{"formula": "an O vacancy in amorphous InGaZnO4 (cooled at 270 K/ps)", "case": "168-atom sample no. 8", "xc": "HSE06", "remark": "a learned potential made the glass; not checked against measurements; corrected for the glass's own relaxation", "long-range migration barrier from the deepest site (charge +2) [eV]": 1.27}